Simulation summary

1. barium oxide Ba5O4 (I4/m, no. 87): MACE-MPA-0 (machine-learned potential) (remark: without LO-TO splitting) highest zone-center phonon 239 cm-1
2. CsBiSTe (R3m, no. 160): PET-OMat-S (machine-learned potential) (remark: without LO-TO splitting) highest zone-center phonon 194 cm-1
3. VGe2O6 (C2/c, no. 15): r²SCAN (remark: without LO-TO splitting) highest zone-center phonon 981 cm-1
4. zirconium tantalum carbide Zr4Ta2C5 (C2/m, no. 12): MACE-MPA-0 (machine-learned potential) (remark: without LO-TO splitting) highest zone-center phonon 652 cm-1
5. Ti4AlGeN2 (P-6m2, no. 187): PET-OMat-S (machine-learned potential) (remark: without LO-TO splitting) highest zone-center phonon 585 cm-1
6. ZrSn2S4Se2 (C2/m, no. 12): PET-MAD-S 1.6+D3(BJ) (machine-learned potential) (remark: without LO-TO splitting) highest zone-center phonon 327 cm-1
7. Hf2Zr2S7Se (Cm): PET-OMAD-S+D3(BJ) (machine-learned potential) (remark: without LO-TO splitting) highest zone-center phonon 333 cm-1
8. ordered Cd0.8Hg0.2S0.8Se0.2 (R3m, no. 160): PET-OMAD-S (machine-learned potential) (remark: without LO-TO splitting) highest zone-center phonon 289 cm-1
9. Ti-Ru-Pt-Al compound TiRu2Pt2Al3 (P4mm, no. 99): PET-OMat-S (machine-learned potential) (remark: without LO-TO splitting) highest zone-center phonon 406 cm-1
10. TiMnSb (P4/nmm): PET-OMat-S (machine-learned potential) (remark: without LO-TO splitting) highest zone-center phonon 291 cm-1
11. rubidium nickel chloride Rb2NiCl5 (I4mm, no. 107): PET-OMat-S (machine-learned potential) (remark: without LO-TO splitting) highest zone-center phonon 341 cm-1
12. V3Mo (Cmcm): PBEsol (remark: without LO-TO splitting) highest zone-center phonon 294 cm-1